## ZrO2 in the polar orthorhombic Pca2_1 structure with Mo replacing 6.25% of the cations and 3.12% of the cation sites left empty for charge compensation, zero pressure, one Zr29Mo2O64 SQS
HSE06 results
remark: not checked against measurements
average high-frequency dielectric constant ε∞: 4.74

## D022 VNi3 [I4/mmm, No. 139]
r2SCAN + Boltzmann transport results
remark: this method missed its lab check
electron mean free path λ along a at 295 K, from the ρλ product and the phonon-limited resistivity: 9.04 nm
electron mean free path in the c direction at 295 K, as the ρλ product over the electron-phonon resistivity: 8.97 nm
current-weighted electron MFP along a at 295 K: 9.97 nm
current-weighted average electronic mean free path in the c direction at 295 K: 9.92 nm

## Si(001)-(2×1) with no spectator adsorbates around the reaction site, reaction Cl* + H* → HCl(g) (recombinative desorption) at facing atoms of two dimer rows (Si-Cl and Ge-H), 2.36 nm² supercell
HSE06-D3(BJ)//r2SCAN+rVV10 results
remark: r2SCAN+rVV10 missed its lab check on barriers; a state with two lone dangling bonds may have a lower, spin-polarized form
activation barrier: 1.90 eV
reverse activation energy from the adsorbed products: 0.14 eV
effective energy barrier including the desorption step (largest climb from any state to any later state): 2.17 eV

## amorphous InGaZnO_x (In/Ga/Zn molar ratio 1/1/2), O atom (bonded to 1 Ga and 2 Zn at 1.80 to 1.96 Å), quenched structure 2, no defects
HSE06 on r2SCAN geometries results
remark: such values missed their lab check; a learned potential made the glass; the sign means little, as η is near 1
¹⁷O quadrupole coupling C_Q (eQV_zz/h): 4.61 MHz

## cyclo[CH(SiH)CHCHCHCH] adsorbed on Ni/Si-terminated NiSi(010) (axes b < a < c)
rev-vdW-DF2 results
Bader charge on the adsorbate (net): -1.06 e
change in work function due to adsorption of one adsorbate per 1.16 nm²: -0.63 eV
upper end of the adsorbate's harmonic vibrational spectrum: 3095 cm^-1

## Al1 Co1 [Pm-3m, No. 221], free-standing (100) slab, 0.42 nm thick,, 3-atomic-layer slab, Al termination on both surfaces, 300 K, current ∥ [010]
RPBE on rescaled PBEsol geometries results
remark: not checked against measurements
ballistic conductance divided by width (Gb/W): 5.65 G₀/nm
ballistic electrical conductance divided by cross-section area: 1.02 ×10¹⁵ S/m²
area-normalized ballistic conductance relative to bulk: 2.17
conductivity relative to bulk at the same constant relaxation time: 2.34
percentage of ballistic conductance carried by majority-spin electrons: 66 %

## clean W(110) surface, MoOCl4 adsorbed on a full inhibitor layer of bis(dimethylamino)dimethylsilane (bound by SiMe2(NMe2)2 → SiC4H12N* + C2H6N*; 1.3 per nm²), less one molecule per cell,, supercell area 1.48 nm², p_gas = 10 Pa
transition-state theory on optB88-vdW//r2SCAN+rVV10 results
remark: not checked against measurements; its electronic state is in doubt; with estimated vibrations
base-10 logarithm of the equilibrium fractional coverage of the intact adsorbate at 400 °C, without reactions: 0.0

## near-interface O vacancy in SiO2/4H-SiC(11-20), 3.9 Å deep in the a-SiO2 layer measured from interface 1, bonded to 2 Si
TASK results
remark: one site in one model; shallow levels aren't counted
charge state stable throughout the bandgap of 4H-SiC: 0.00 e

## F on O's site in amorphous InGaZnO4, at an O site originally bonded to Ga at 1.86 Å, Ga at 1.90 Å, Zn at 2.06 Å, In at 2.29 Å
HSE06 results
remark: a learned potential made the glass; not checked against measurements; one site in one model; the ion has left its site, so it's more like an interstitial near a neutral vacancy
transition level ε(1+/1-) measured down from the CBM: -0.63 eV

## one Fe atom on free-standing monolayer 1T-TiS2 with two S vacancies, one in each face and as close as they can be, at its deepest site
r2SCAN+rVV10 results
out-of-plane distance from the centre plane of the sheet: 1.53 Å
q_Bader(Fe): 0.51 e
μ_Fe (Hirshfeld): 2.43 Bohr magnetons
spin moment of the whole cell (N↑ − N↓): 2.01 Bohr magnetons
d_min(Fe–S): 2.12 Å
d_min(Fe–Ti): 2.56 Å

## elementary step MoO(OH)Cl2* + H* → MoOCl2* + H2O* on Mo(110)
rev-vdW-DF2 results
remark: this method puts whole depositions too far uphill
reaction energy E_rxn, non-interacting separate adsorbates: 1.18 eV

## Cu(C2H5O7P2)(H2O)4⁻ (aq), distorted square pyramidal, doublet, ligand bound by 1 phosphoryl O, protonated at alcohol O and phosphoryl O; ligand, in any protonation state: 1-hydroxyethane-1,1-diphosphonate
ωB97M-V/SMD//B3LYP-D4 with no outer waters results
Wiberg bond order from Cu to the ligand's phosphoryl O: 0.26
smallest Wiberg bond order among the Cu–OH2 bonds: 0.08
highest WBI among the Cu–H2O bonds: 0.20

## amorphous In-Ga-Zn oxide (In:Ga:Zn = 10:1:1), O atom (bonded to 2 In and 2 Zn at 2.02 to 2.20 Å), defect-free, quenched sample 3
r2SCAN results
remark: such values missed their lab check; a learned potential made the glass; the sign means little, as η is near 1
¹⁷O quadrupole coupling C_Q (eQV_zz/h): 2.46 MHz
quadrupole asymmetry parameter η: 0.93

## the gas-phase dissociative electron attachment e⁻ + CHF2Br → CHF2⁻ + Br
B2GP-PLYP-D3(BJ)//ωB97X-D3(BJ) results
remark: not checked against measurements
0 K thermochemical threshold energy: 2.24 eV

## β-phase Si3N4 (0001) surface functionalized with NH2 at 6.0 groups/nm² and NH at 6.0 groups/nm², etch step (*N)ZrF3 + HF(g) → *NH + ZrF4(g) (HF breaking the last Zr-N back bond; once the site has reacted with 2 HF; Zr in place of the reacting Si atom; the site also has a dative bond to *NH2), cell area 1.50 nm²
rev-vdW-DF2//r2SCAN+rVV10 results
remark: not checked against measurements; a lower adsorbed state, with the proton already passed, may exist
E_ads of the reactant (negative if bound): -0.70 eV

## amorphous InGaZnO_x (In/Ga/Zn molar ratio 4/1/1), Ga atom (bonded to 6 O at 1.90 to 2.11 Å), quenched structure 3, no defects
r2SCAN results
remark: such values missed their lab check; a learned potential made the glass
⁷¹Ga C_Q: -7.7 MHz
quadrupole asymmetry parameter η: 0.68

## AlN (wurtzite), Y content 16.7% of cation sites, (0001) thin film under +3% biaxial strain, one quasirandom Al40Y8N48 supercell, monodomain state
LDA results
remark: not checked against measurements
piezoelectric coefficient e33: 2.60 C m⁻²
piezoelectric coefficient e31: -0.63 C m⁻²
piezoelectric coefficient e15: -0.21 C m⁻²
effective piezoelectric stress coefficient e31,f of a clamped film: -1.96 C m⁻²

## electron-induced loss of a singly charged bromine cation from gas-phase WClBr4 leaving neutral WClBr3 and 2 free electrons
r2SCAN-D4//ωB97X-D3(BJ) results
remark: not checked against measurements
0 K thermochemical threshold energy: 14.03 eV

## polar orthorhombic (Pca21) ZrO2 with Ge on 3.12% of the cation sites and uncompensated vacancies on 1.56% of the O sites, stress-free, one quasi-random Zr31GeO63 cell, uniform polarization reversal through the tetragonal structure
r2SCAN results
remark: the same calculation in r2SCAN+rVV10 missed its lab check; real films switch at far lower fields
intrinsic coercive field from the maximum slope of the switching path, forward: 11.1 MV/cm
theoretical intrinsic coercivity from the steepest slope of the polarization-reversal path, backward: 4.9 MV/cm

## anatase TiO2(001) surface hydroxylated with 4.7 singly coordinated (terminal) OH per nm², reaction O-H* + InMe3 → O-InMe2* + CH4 (first ligand exchange), 1.28 nm² supercell
r2SCAN+rVV10 results
remark: this method missed its lab check on barriers; other bonds change too
reverse activation energy from the adsorbed products: 1.48 eV

## the aqueous oxidation of the Ge-Ge bond of GeH2(GeH3)-GeH3 (a cluster model of germanium) by H2O2 with HF, 3 further explicit waters, etchant at 1 mol/L, its parts already together, one-step oxidation
ωB97M-V/SMD//B3LYP-D4 results
remark: this method missed its lab check; probably too high, as this functional overestimates saddles with a long O-O bond
Gibbs energy of the transition state relative to the separated reactants (2 Ge-O bonds form, Ge-Ge breaks, O-O breaks and H transfer, 25 °C): 170.8 kJ/mol

## two-atom system of uncharged Ti and Pt in free space, lowest-lying state found, taken as positive with the positive pole at Pt
scalar-relativistic r2SCAN results
dipole moment at a separation of 0.7 Å: -3.09 D
dipole moment at a separation of 0.8 Å: -2.73 D
dipole moment at a separation of 0.9 Å: -3.01 D
dipole moment at a separation of 1 Å: -3.48 D
dipole moment at a separation of 1.1 Å: -3.85 D
dipole moment at a separation of 1.2 Å: -4.00 D

## the reaction cyclo[C(CH2)CHCHCHCH]* + O* → cyclo[C(CH)CHCHCHCH]* + OH* on Ir(111)
harmonic transition-state theory on optB88-vdW//rev-vdW-DF2 results
remark: the same calculation in rev-vdW-DF2 missed its lab check on barriers
200 °C forward rate constant per site at unit coverages, log10(k/s⁻¹): -2.4
300 °C forward rate constant per site at unit coverages, log10(k/s⁻¹): 0.3
400 °C forward rate constant per site at unit coverages, log10(k/s⁻¹): 2.2
log10 kb (s⁻¹ per site, unit coverages) at 300 °C: 8.3

## the transition state of the gas-phase protolysis Rh(acac)(cod) + N2H4 → Rh(NH2NH)(cod) + Hacac, singlet path; Hacac: acetylacetone (enol), acac: acetylacetonate, cod: 1,5-cyclooctadiene
ωB97X-D3(BJ) results
length of the forming H–O bond: 1.11 Å
Mayer bond order of the incipient H···O bond: 0.70